According to r2SCAN, the (1 1 0) facet of B1 indium mononitride (16.5 Å film) has a density of states N(E) averaged over approximately E_F ± 0.2 eV of 0.082 states/eV per atom.
According to optB88-vdW, ordered Ta₀.₅Nb₀.₅ (Cmme) has a density of states N(E) averaged over approximately E_F ± 0.2 eV of 1.462 states/eV per atom and a mean carrier speed at the Fermi energy of 4.397 10⁵ m/s.
At the SCAN level, the (1 1 0) facet of TaAl (P4/mmm) (11.9 Å film) shows a density of states N(E) averaged over approximately E_F ± 0.2 eV of 0.526 states/eV per atom.
At the PBE level, the (110) surface of half-Heusler NiMnSb (F-43m) (10.4 Å film) shows a density of states N(E) averaged over approximately E_F ± 0.2 eV of 0.357 states/eV per atom and a maximum local spin moment of 3.733 μB.
According to PBE, the (0001) facet of Cu₂Al₃ (P-3m1) (15.2 Å film) has a density of states N(E) averaged over approximately E_F ± 0.2 eV of 0.334 states/eV per atom.
According to PBE, a (001)-oriented film of metallic silver (about 8 Å thick) has a density of states N(E) averaged over approximately E_F ± 0.2 eV of 0.284 states/eV per atom.
According to optB88-vdW, Zr3CN2 (P-3m1) has a density of states N(E) averaged over approximately E_F ± 0.2 eV of 0.305 states/eV per atom.
At the PBE level, the (0 1 0) facet of ordered W₀.₇₅Mo₀.₂₅ (Cmmm) (8.9 Å film) shows a density of states N(E) averaged over approximately E_F ± 0.2 eV of 0.705 states/eV per atom.
According to PBEsol, AgAu (P4/mmm) (remark: doubtful) has a density of states N(E) averaged over approximately E_F ± 0.2 eV of 0.233 states/eV per atom.
According to PBE, hexagonal iron monogermanide has a density of states N(E) averaged over approximately E_F ± 0.2 eV of 0.765 states/eV per atom, a spin polarization near E_F of -45.39 % and a maximum local spin moment of 1.443 μB. Experiment gives it an ordered moment of 1.67 μB (hexagonal, for Fe, 4.2 K).
At the PBE+D3(BJ) level, a sheet of Hf2Se3Te (Cm) (2 layers) (remark: doubtful) shows a density of states N(E) averaged over approximately E_F ± 0.2 eV of 0.105 states/eV per atom.
According to PBEsol, the (10-10) surface of K2HgAs (P63/mmc) (4.5 Å film) has a density of states N(E) averaged over approximately E_F ± 0.2 eV of 0.423 states/eV per atom.
According to PBEsol, the (10-10) surface of Ba3Al3SiGe2 (R32) (8.7 Å film) has a density of states N(E) averaged over approximately E_F ± 0.2 eV of 0.581 states/eV per atom.
According to LDA, a 2D form of TaSnS₄ (P2/m) (1 layer) has a density of states N(E) averaged over approximately E_F ± 0.2 eV of 0.426 states/eV per atom.
According to PBE, the (11-20) facet of gamma-molybdenum monocarbide (P-6m2) (4.3 Å film) has a density of states N(E) averaged over approximately E_F ± 0.2 eV of 0.630 states/eV per atom.
According to PBE, the (1 0 0) facet of LiLaVO₄ (P4/nmm) (3.8 Å film) has a density of states N(E) averaged over approximately E_F ± 0.2 eV of 0.343 states/eV per atom and a maximum local spin moment of 0.673 μB.
At the PBE+D3(BJ) level, SnPt₂Se₆ (C2/m) (remark: doubtful) shows a density of states N(E) averaged over approximately E_F ± 0.2 eV of 0.128 states/eV per atom.
According to PBEsol, the (1 0 0) facet of NbReSi₄ (C2/m) (7.9 Å film) has a density of states N(E) averaged over approximately E_F ± 0.2 eV of 0.574 states/eV per atom.
At the r2SCAN level, the (100) surface of Ti4NbN5 (I4/m) (13.5 Å film) shows a density of states N(E) averaged over approximately E_F ± 0.2 eV of 0.430 states/eV per atom.
At the r2SCAN level, the (001) surface of V2NbTa2C5 (Immm) (7.7 Å film) shows a density of states N(E) averaged over approximately E_F ± 0.2 eV of 0.483 states/eV per atom.
At the LDA (VWN) level, the (11-20) surface of NiAl2 (P-3m1) (7.0 Å film) shows a density of states N(E) averaged over approximately E_F ± 0.2 eV of 0.564 states/eV per atom.
At the r2SCAN+SOC level, the (11-20) facet of TiHfCN (R3m) (9.4 Å film) shows a density of states N(E) averaged over approximately E_F ± 0.2 eV of 0.369 states/eV per atom.
According to r2SCAN, the (0001) facet of InC (P6₃/mmc) (7.5 Å film) (remark: doubtful) has a density of states N(E) averaged over approximately E_F ± 0.2 eV of 0.747 states/eV per atom.
At the PBEsol level, the (0 1 0) facet of ordered Hf₀.₅Ti₀.₅Si (Pmc2₁) (15.3 Å film) shows a density of states N(E) averaged over approximately E_F ± 0.2 eV of 0.602 states/eV per atom.
At the PBEsol level, the (1 0 0) facet of Nb₅V₂ (C2/m) (9.3 Å film) shows a density of states N(E) averaged over approximately E_F ± 0.2 eV of 1.200 states/eV per atom.
At the LDA level, a sheet of ZrTiAs2Br2 (P2/m) (2 layers) (remark: doubtful: the k-mesh, or the interpolation on it, may be too coarse) shows a density of states N(E) averaged over approximately E_F ± 0.2 eV of 0.368 states/eV per atom.
At the PBE level, the (0 1 0) facet of CoNiGeSi (Pmn2₁) (16.0 Å film) shows a density of states N(E) averaged over approximately E_F ± 0.2 eV of 0.675 states/eV per atom.
At the PBE level, the (0 0 1) facet of B1 yttrium monobismuthide (9.5 Å film) shows a density of states N(E) averaged over approximately E_F ± 0.2 eV of 0.136 states/eV per atom.
According to PBE+SOC, the (1 1 1) facet of face-centered cubic elemental rhodium (6.5 Å film) has a density of states N(E) averaged over approximately E_F ± 0.2 eV of 1.659 states/eV per atom.
According to RPBE, a (110)-oriented film of nickel monoaluminide (about 10 Å thick, with In for the outermost Al) has a density of states N(E) averaged over approximately E_F ± 0.2 eV of 0.581 states/eV per atom.
At the r2SCAN level, a (110)-oriented film of CoNiSi₂ (about 9 Å thick ({110} on the underlying tetragonal axes), with Au for the outermost Co) shows a density of states N(E) averaged over approximately E_F ± 0.2 eV of 0.266 states/eV per atom.
According to PBEsol, the (11-20) facet of L11 CoPt (6.7 Å film) has a density of states N(E) averaged over approximately E_F ± 0.2 eV of 1.277 states/eV per atom, a spin polarization near E_F of -60.66 % and a maximum local spin moment of 1.976 μB.